{"compound": "CaPdCuP2", "space_group": "I-4m2", "method": "r²SCAN", "average interband ε₂ between 800 and 2500 nm": 7.0}
{"compound": "Zr2WMn3", "space_group": "R-3m", "method": "r²SCAN", "average interband ε₂ between 800 and 2500 nm": 35}